AlGa₂ in C2/m, no. 12; LDA (VWN); density of states within about 0.2 eV of the Fermi energy 0.379 states/eV per atom; Fermi velocity averaged over the Fermi surface 12.27 10⁵ m/s
Heusler GaNi₂V; r2SCAN+rVV10; density of states within about 0.2 eV of the Fermi energy 0.771 states/eV per atom; Fermi velocity averaged over the Fermi surface 2.645 10⁵ m/s